Computed values

gas-phase ion-pair formation e⁻ + MoCp(OH) → Mo(OH)⁺ + Cp⁻ + e⁻
functional: ωB97M-V//ωB97X-D3(BJ)
remark: not checked against measurements
reaction threshold energy from thermochemistry at 0 K: 9.71 eV

the gas-phase dissociative electron attachment e⁻ + GeH2(iPr) → GeH(iPr)⁻ + H
functional: ωB97M-V//ωB97X-D3(BJ)
remark: not checked against measurements
reaction threshold energy from thermochemistry at 0 K: 1.50 eV

the gas-phase dissociative electron attachment e⁻ + SbMe2 → SbMe⁻ + CH3
functional: CCSD(T)//ωB97X-D3(BJ)
remark: not checked against measurements
reaction threshold energy from thermochemistry at 0 K: 1.21 eV

gas-phase ion-pair formation e⁻ + InMe(NMe2) → In(NMe2)⁺ + CH3⁻ + e⁻
functional: PBE0-D3(BJ)//ωB97X-D3(BJ)
remark: not checked against measurements
reaction threshold energy from thermochemistry at 0 K: 7.63 eV

gas-phase dissociative electron attachment e⁻ + Ru(allyl)(CO)3 → Ru(allyl)(CO)2⁻ + CO
functional: B2GP-PLYP-D3(BJ)//ωB97X-D3(BJ)
remark: not checked against measurements
reaction threshold energy from thermochemistry at 0 K: -0.88 eV

gas-phase dissociative electron attachment e⁻ + GaMe3(OMe2) → GaMe3⁻ + Me2O
functional: B2GP-PLYP-D3(BJ)//ωB97X-D3(BJ)
remark: not checked against measurements
reaction threshold energy from thermochemistry at 0 K: 0.75 eV

gas-phase EI fragmentation pathway Sc(SH)₂ + e⁻ → [Sc(SH)]⁺ + SH + 2e⁻
functional: B2GP-PLYP-D3(BJ)//ωB97X-D3(BJ)
remark: not checked against measurements
reaction threshold energy from thermochemistry at 0 K: 10.20 eV

ion-pair production in the gas phase (e + CoF₂(OH) → CoF(OH)⁺ + F⁻ + e)
functional: PBE0-D3(BJ)//ωB97X-D3(BJ)
remark: not checked against measurements
reaction threshold energy from thermochemistry at 0 K: 9.92 eV

ion-pair production in the gas phase (e + SnOCl₂ → SnCl₂⁺ + O⁻ + e)
functional: PBE0-D3(BJ)//ωB97X-D3(BJ)
remark: not checked against measurements
reaction threshold energy from thermochemistry at 0 K: 10.66 eV

gas-phase dissociative ionization e⁻ + 1-C6H12 → CH2CHCH2CH2CH2⁺ (rearranged) + CH3 + 2 e⁻, parent molecule: 1-hexene
functional: B2GP-PLYP-D3(BJ)//ωB97X-D3(BJ)
remark: this method's mean absolute error is over its lab check's limit
reaction threshold energy from thermochemistry at 0 K: 10.42 eV

ion-pair production in the gas phase (e + MoCl₅(OH) → MoCl₄(OH)⁺ + Cl⁻ + e)
functional: r2SCAN-D4//ωB97X-D3(BJ)
remark: not checked against measurements
reaction threshold energy from thermochemistry at 0 K: 6.81 eV

gas-phase dissociative ionization e⁻ + GeH2(SMe2) → GeH(SMe2)⁺ + H + 2 e⁻
functional: PBE0-D3(BJ)//ωB97X-D3(BJ)
remark: not checked against measurements
reaction threshold energy from thermochemistry at 0 K: 9.11 eV

gas-phase dissociative electron attachment e⁻ + Mo(Me-amd) → Mo + Me-amd⁻, Me-amd: N,N'-dimethylacetamidinato
functional: ωB97M-V//ωB97X-D3(BJ)
remark: not checked against measurements
reaction threshold energy from thermochemistry at 0 K: 1.01 eV

gas-phase dissociative electron attachment e⁻ + Ga(NMe2)3 → Ga(NMe2)2 + NMe2⁻
functional: PBE0-D3(BJ)//ωB97X-D3(BJ)
remark: not checked against measurements
reaction threshold energy from thermochemistry at 0 K: 2.60 eV

gas-phase dissociative electron attachment e⁻ + ZrCp(NMe2)2 → Zr(NMe2)2 + Cp⁻
functional: B2GP-PLYP-D3(BJ)//ωB97X-D3(BJ)
remark: not checked against measurements; a ground state's spin is unsure
reaction threshold energy from thermochemistry at 0 K: 2.81 eV

electron-attachment-induced cleavage of vapor-phase RhHCl into neutral RhCl and the atomic hydrogen anion
functional: r2SCAN-D4//ωB97X-D3(BJ)
remark: not checked against measurements
reaction threshold energy from thermochemistry at 0 K: 1.99 eV

the gas-phase dissociative ionization e⁻ + W(CO)(N2) → W(N2) + CO⁺ + 2 e⁻
functional: ωB97M-V//ωB97X-D3(BJ)
remark: not checked against measurements; includes a large, rough spin-orbit shift; a ground state's spin is unsure
reaction threshold energy from thermochemistry at 0 K: 15.17 eV

the gas-phase dissociative ionization e⁻ + ZnH(OiPr) → Zn(OiPr) + H⁺ + 2 e⁻
functional: B2GP-PLYP-D3(BJ)//ωB97X-D3(BJ)
remark: not checked against measurements
reaction threshold energy from thermochemistry at 0 K: 16.92 eV

the gas-phase dissociative ionization e⁻ + TiF3(NMe2) → TiF2(NMe2) + F⁺ + 2 e⁻
functional: r2SCAN-D4//ωB97X-D3(BJ)
remark: not checked against measurements
reaction threshold energy from thermochemistry at 0 K: 23.59 eV

the gas-phase dissociative ionization e⁻ + TeCl(OiPr) → Te(OiPr) + Cl⁺ + 2 e⁻
functional: r2SCAN-D4//ωB97X-D3(BJ)
remark: not checked against measurements
reaction threshold energy from thermochemistry at 0 K: 15.78 eV

electron-attachment-induced fragmentation of vapor-phase SnClI₂ into SnI₂⁻ and neutral Cl
functional: ωB97M-V//ωB97X-D3(BJ)
remark: not checked against measurements
reaction threshold energy from thermochemistry at 0 K: 0.19 eV

the gas-phase dissociative ionization e⁻ + AlH2Et → AlH2 + C2H5⁺ + 2 e⁻
functional: B2GP-PLYP-D3(BJ)//ωB97X-D3(BJ)
remark: not checked against measurements
reaction threshold energy from thermochemistry at 0 K: 11.27 eV

dissociative electron ionisation of an isolated CHF₂CF₂CH₂F molecule giving neutral CHF₂CF₂CHF, H⁺ and 2 outgoing electrons, parent molecule: 1,1,2,2,3-pentafluoropropane
functional: CCSD(T)//ωB97X-D3(BJ)
reaction threshold energy from thermochemistry at 0 K: 17.93 eV

the gas-phase dissociative ionization e⁻ + OCH3 → HCHO + H⁺ + 2 e⁻, parent molecule: methoxy radical
functional: CCSD(T)//ωB97X-D3(BJ)
remark: not checked against measurements
reaction threshold energy from thermochemistry at 0 K: 14.45 eV

the gas-phase dissociative electron attachment e⁻ + GeEtCl → GeCl + C2H5⁻
functional: B2GP-PLYP-D3(BJ)//ωB97X-D3(BJ)
remark: not checked against measurements
reaction threshold energy from thermochemistry at 0 K: 2.87 eV

gas-phase dissociative ionization e⁻ + BH(OMe) → BH + OCH3⁺ (rearranged) + 2 e⁻
functional: PBE0-D3(BJ)//ωB97X-D3(BJ)
remark: not checked against measurements
reaction threshold energy from thermochemistry at 0 K: 12.63 eV

the gas-phase dissociative ionization e⁻ + WFCl5 → WFCl4 + Cl⁺ + 2 e⁻
functional: r2SCAN-D4//ωB97X-D3(BJ)
remark: not checked against measurements
reaction threshold energy from thermochemistry at 0 K: 15.60 eV

gas-phase dissociative electron attachment e⁻ + ZrCl2(OMe) → ZrCl2 + OCH3⁻
functional: PBE0-D3(BJ)//ωB97X-D3(BJ)
remark: not checked against measurements
reaction threshold energy from thermochemistry at 0 K: 3.70 eV

the gas-phase dissociative electron attachment e⁻ + NiF3 → NiF2 + F⁻
functional: PBE0-D3(BJ)//ωB97X-D3(BJ)
remark: not checked against measurements
reaction threshold energy from thermochemistry at 0 K: -1.28 eV

the gas-phase ion-pair formation e⁻ + Ru(CO)3(PH3) → Ru(CO)2(PH3)⁻ + CO⁺ + e⁻
functional: B2GP-PLYP-D3(BJ)//ωB97X-D3(BJ)
remark: not checked against measurements
reaction threshold energy from thermochemistry at 0 K: 14.56 eV

the gas-phase dissociative ionization e⁻ + ZrClBr2 → ZrBr2⁺ + Cl + 2 e⁻
functional: CCSD(T)//ωB97X-D3(BJ)
remark: not checked against measurements
reaction threshold energy from thermochemistry at 0 K: 12.43 eV

dissociative electron attachment to gas-phase TaF₂(OH) producing TaF₂⁻ and OH
functional: PBE0-D3(BJ)//ωB97X-D3(BJ)
remark: not checked against measurements; a ground state's spin is unsure
reaction threshold energy from thermochemistry at 0 K: 4.11 eV